First-principles data

trigonal RbAg3Se2 [#164], Cl_Se, 1-in-12 replacement by r²SCAN+D4 (remark: doubtful: it includes the strain energy of another functional's geometry) → energy of substitution 0.6 eV
Y3Zn2Ga4 [C2/m], Ta substituting for Y (site 2 of 2), 1 in 9 by vdW-DF3-opt1 (remark: doubtful: it includes the strain energy of another functional's geometry) → energy of substitution 2.2 eV
triclinic Cd3Hg2Se4Te [#1], Zn_Hg (next to 2 Se and 2 Te), 1-in-6 replacement by HSE06 hybrid DFT (remark: doubtful: it includes the strain energy of another functional's geometry) → energy of substitution -0.9 eV
wurtz-stannite Cu2HgSiS4, Te_Hg, 1-in-4 replacement by HSE06 hybrid DFT → energy of substitution 2.5 eV